- tetragonal Rb2YbMgSb2 (P-4m2): hybrid DFT (HSE06) calculated minimum direct energy gap 1.60 eV, calculated band gap with SOC 1.07 eV, calculated direct band gap with SOC 1.08 eV
- CaHfRuO6 (P-31c): DFT (r2SCAN) net magnetization 0.22 μ_B/atom
- CaMgNi2Ge2 (P-3m1): DFT (r2SCAN) interband ε2 at 3 eV 6.9, interband ε2 at 5 eV 8.8
- monoclinic Sr2Pt6SnSi (C2/m): DFT (r2SCAN) Pt–Si nearest-neighbor distance 2.40 Å, Pt–Sn nearest-neighbor distance 2.64 Å, Sr–Pt nearest-neighbor distance 3.15 Å
- hexagonal RbMnZnH6 (P-6m2): DFT (r2SCAN) 1s-projected electron count per H site in the occupied bands 1.4, centroid of the occupied H 1s PDOS (E_VBM = 0) -4.90 eV
- tetragonal BaLaBi (I4/mmm): r2SCAN+rVV10 net magnetization 0.28 μ_B/atom
- tetragonal copper(II) hexafluorotitanate (I4/mmm): DFT (r2SCAN) effective hole mass parallel to the ab plane 8.8 m_0, effective mass of holes in the c direction 1.0 m_0
- rhombohedral Sc3In3UTe8 (R-3m): r2SCAN+rVV10 electric field gradient Vzz at Sc -0.55 ×10²¹ V/m², ηQ(Sc) 0.51, Sc quadrupolar coupling magnitude 2.92 MHz, highest pure quadrupole resonance frequency of scandium 0.609 MHz, electric field gradient Vzz at In -0.95 ×10²¹ V/m², ηQ(In) 0.77
- orthorhombic CeAl2AmO6 (Imm2): r2SCAN+U Al–O nearest-neighbor distance 1.89 Å, Ce–O nearest-neighbor distance 2.40 Å, Am–O nearest-neighbor distance 2.41 Å
- monoclinic C8H14N4O4S2Zn (C2/c): r2SCAN+rVV10 K/G 1.91, longitudinal sound velocity 3.98 km/s, transverse sound velocity 2.21 km/s, mean sound speed 2.46 km/s, Debye characteristic temperature 333 K, κph,min 0.97 W/(m K)
- ErVF6 (Fm-3m): r2SCAN+U (remark: 4f levels left out) energy above hull (E_hull) 52 meV/atom, theoretical density 4.06 g/cm3, total magnetization excluding 4f moments 2 μB per formula unit
- tetragonal Zr2FePtSb2 (I-42d): r2SCAN shifted to the HSE06 gap n(E ⊥ c) at 589 nm 5.79, refractive index along the c axis at 589 nm 5.65
- triclinic BaSrCeCrO6 (P1): r2SCAN+U average volume per atom 14.0 Å3/atom
- monoclinic MgSn(PO4)2 (C2/m): hybrid DFT (HSE06) calculated energy band gap 4.94 eV
- TlGdMnSe3 (Cmcm): r2SCAN+rVV10 3d-projected electron count per Mn site in the occupied bands 5.3, centroid of the occupied Mn 3d PDOS (E_VBM = 0) -2.72 eV, 4p-projected electron count per Se site in the occupied bands 4.7, centroid of the occupied Se 4p PDOS (E_VBM = 0) -2.19 eV
- La2RhPtGe4 (Amm2): DFT (r2SCAN) interband ε2 at 0.5 eV 38, interband ε2 at 0.75 eV 33, interband ε2 at 1 eV 24, interband ε2 at 1.25 eV 20, interband ε2 at 1.5 eV 16, interband ε2 at 2 eV 13
- monoclinic Pb2Ti3O8 (C2/m): r2SCAN+rVV10 K/G 2.33, longitudinal sound velocity 4.82 km/s, transverse sound velocity 2.52 km/s, mean sound speed 2.82 km/s, Debye characteristic temperature 351 K, κph,min 0.96 W/(m K)
- monoclinic yttrium sesquisulfide (C2/m): r2SCAN + spin-orbit coupling valence-band spin-orbit splitting ΔSO 0.11 eV, spin-orbit-induced spin splitting in the valence band 0.00 meV, VB spin-splitting coefficient α 0.00 eV Å, spin splitting of the conduction band 0.00 meV, spin-splitting coefficient αCB 0.00 eV Å
- tetragonal Er5Au2Bi (I4/mcm): DFT (r2SCAN) shear modulus of elasticity 27.6 GPa, elastic modulus (E) 73.1 GPa, Poisson ratio (ν) 0.32, theoretical density 11.5 g/cm3, inverse volume compressibility 69.5 GPa, universal anisotropy index A^U 0.77
- orthorhombic ScMgZrIn (Pmmm): DFT (r2SCAN) electric field gradient Vzz at Sc 2.30 ×10²¹ V/m², ηQ(Sc) 0.55, Sc quadrupolar coupling magnitude 12.2 MHz, highest pure quadrupole resonance frequency of scandium 2.53 MHz, electric field gradient Vzz at Mg -1.49 ×10²¹ V/m², ηQ(Mg) 0.56
- monoclinic C16H14BrNO2 (P21): r2SCAN+rVV10 Br quadrupolar coupling magnitude 549 MHz, highest pure quadrupole resonance frequency of bromine 275 MHz
- monoclinic Ca2Pd2Sb (C2/c): DFT (r2SCAN) unscreened Drude plasma frequency ħω_p 2.29 eV, lowest bare plasma energy over all polarisations 2.05 eV, lowest plasmon energy ħω_pl 11.42 eV, percentage of solar radiation absorbed by an opaque slab 49 %, luminous transmittance of a 10 nm thick film 33 %, spectral width of the indefinite-permittivity range 0.00 eV
- AcAuAsH (P3m1): DFT (r2SCAN) average volume per atom 20.1 Å3/atom
- orthorhombic BaSrRh2In4 (Amm2): DFT (r2SCAN) Sr quadrupolar coupling magnitude 44.1 MHz, highest pure quadrupole resonance frequency of strontium 6.77 MHz